DFT results

formula; system; functional; remark; in vacuo electronic energy contribution to the free energy of activation at 25 °C [kJ/mol]; continuum solvation contribution to the Gibbs energy of activation at 25 °C [kJ/mol]; ZPE part of the Gibbs barrier (25 °C) [kJ/mol]; thermal correction to ΔH‡ at 25 °C (ZPE not included) [kJ/mol]; entropic contribution (−TΔS‡) to the Gibbs free energy of activation at 25 °C [kJ/mol]
aqueous cleavage of the Ge-Si bond of GeH-Si at a corner of a ten-atom cage cut from silicon and capped with H, as on a (111) face, with Si elsewhere (a cluster model of SiGe) by HF2⁻; adduct-free direct pathway, 1 M etchant, 3 added explicit waters; ωB97M-V/SMD//B3LYP-D4; "this method missed its lab check; ωB97M-V's barriers for Ge and SiGe are far above those from measured etch rates"; 44.0; 80.4; -4.7; 5.2; 43.8
cleavage of the Sn–O bond of Sn(OH)3–OSi(OH)3, a molecular model of tin silicate, by HF together with H3O⁺ in water; microsolvated by 3 additional H2O, c(preassociated etchant) = 1 mol/L, entering ligand first adds to the metal center; ωB97M-V/SMD//B3LYP-D4; "this method missed its lab check; the metal has fewer neighbors than in many solids, so may react far more easily than its film; the metal may hold too few waters; ωB97M-V's barriers on metals are below measured ones; forms with a further bridge, which can be much lower, were left out"; 121.2; -56.0; 1.6; -4.6; 9.0
aqueous reaction of water with the SiO2 model cluster SiF3-OSi(OH)2F that breaks the Si–O bond; associative pathway in pure water, 3 extra explicit H2O; ωB97M-V/SMD//B3LYP-D4; this method missed its lab check; 13.3; 15.6; -5.9; -1.0; 0.7
HF-aided aqueous reaction of water with the SiGe model cluster GeH2(SiH3)-SiH3 that breaks the Ge–Si bond; adduct-free direct pathway, 1 M etchant, 3 added explicit waters; ωB97M-V/SMD//B3LYP-D4; "this method missed its lab check; ωB97M-V's barriers for Ge and SiGe are far above those from measured etch rates"; 186.4; -45.8; -7.4; 3.0; 46.7
the aqueous cleavage of the Si-C bond of Si(OH)3-CH3 (a cluster model of a low-k organosilicate) by H3PO4; 3 further explicit waters, etchant at 1 mol/L, dissociative path; ωB97M-V/SMD//B3LYP-D4; this method missed its lab check; 11.9; 103.2; 0.1; -4.4; 62.4
SiON wet-etch step in which OH⁻ cleaves the Si-O bond of the model cluster SiF3-OSi(NH2)3 in water; 3 additional explicit H₂O, etchant at 1 mol L⁻¹, associative reaction path; ωB97M-V/SMD//B3LYP-D4; this method missed its lab check; 124.7; -66.9; -3.2; 0.4; -0.7
aqueous reaction of water with the SiGe model cluster GeH(SiH3)F-SiH3 that breaks the Ge–Si bond; associative pathway in pure water, 3 extra explicit H2O; ωB97M-V/SMD//B3LYP-D4; "this method missed its lab check; ωB97M-V's barriers for Ge and SiGe are far above those from measured etch rates"; 167.5; -37.9; -9.2; -0.4; 43.6
aqueous cleavage of the As-O bond of As(OH)2-OAs(OH)2 (a cluster model of the native oxide of a III-V compound of As) by HF; adduct-free direct pathway, 1 M etchant, 3 added explicit waters; ωB97M-V/SMD//B3LYP-D4; this method missed its lab check; 38.4; -9.9; -2.5; 1.0; 48.3
Si–N scission of a water-solvated silicon nitride cluster (Si(NH2)2(OH)-NH2) by HF in combination with the H3O⁺ cation; associative mechanism, 3 additional explicit waters, preformed etchant complex at 1 mol/L; ωB97M-V/SMD//B3LYP-D4; "this method missed its lab check; another path, with a much lower barrier, may be taken instead; ωB97M-V's Si-N barriers are far below those from measured etch rates"; 32.4; 40.9; -18.3; 4.6; -11.7
Sn-O scission by HCl(aq) in Sn(OH)3-OSn(OH)2CH3 (Sn-oxo resist cluster model); microsolvated by 3 additional H2O, c(preassociated etchant) = 1 mol/L, entering ligand first adds to the metal center; ωB97M-V/SMD//B3LYP-D4; "this method missed its lab check; the metal has fewer neighbors than in many solids, so may react far more easily than its film; the metal may hold too few waters; ωB97M-V's barriers on metals are below measured ones; forms with a further bridge, which can be much lower, were left out"; 13.1; 20.6; -2.0; -1.4; 1.8
aqueous Si(CH2SiH3)(OH)2-NHSiH3 + HF reaction (Si–N cleavage, SiCN cluster model); 3 additional explicit H₂O, etchant at 1 mol L⁻¹, associative reaction path; ωB97M-V/SMD//B3LYP-D4; "this method missed its lab check; ωB97M-V's Si-N barriers are far below those from measured etch rates"; 20.9; -36.8; 15.4; -1.1; 53.7
aqueous GeCl2(OH)-OGeH3 + HF reaction (Ge–O cleavage, GeO2 cluster model); 3 additional explicit H₂O, etchant at 1 mol L⁻¹, associative reaction path; ωB97M-V/SMD//B3LYP-D4; "this method missed its lab check; the vibrations don't confirm a saddle"; -48.2; 30.6; 6.8; 1.0; 50.7